When In6Al in C2/m is calculated with PBE, the smallest interatomic separation is 3.084 Å.

When a (100)-oriented β-Hg surface (13.3 Å film) is calculated with LDA, the N(E) within ~0.2 eV of EF is 0.195 states/eV per atom.

When In3GaAs3P in #38 is calculated with MACE-MPA-0+D3(BJ) (machine-learned potential), the B0 is 60 GPa.

When the (100) surface of CoGa3 in P42/mnm (9.4 Å film) is calculated with PBE, the electron work function is 4.4 eV.